DFT results

According to LDA on r2SCAN+rVV10 geometries, a polar o-phase (Pca21) ZrO2 (100) film with 6 layers of metal ions and vacuum on both sides (polar axis c, 1×2 cell, bare, doped with 1 Y for Zr and 1 interstitial H per 51 Å² cell, dopants in the middle layers) (remark: not checked against measurements; the doped film is only metastable) has a ΔE_sol for host + bixbyite Y2O3 + H2O → doped host + monoclinic ZrO2 of -0.100 eV per Y and a doping-induced change in vacuum-level offset (absolute value) of 0.34 eV.

According to r2SCAN on r2SCAN+rVV10 geometries, a free-standing (001) slab of monoclinic (P21/c) HfO2 with 6 cation layers (2×1 cell, bare, doped with 1 Y for Hf and 1 interstitial H per 53 Å² cell, dopants in the second cation layer) (remark: not checked against measurements; includes a move of the H to the surface) has a ΔE_sol for host + bixbyite Y2O3 + H2O → doped host + monoclinic HfO2 of -0.778 eV per Y and an E_vac offset change vs. undoped film (dopant-side face − far face) of -1.02 eV.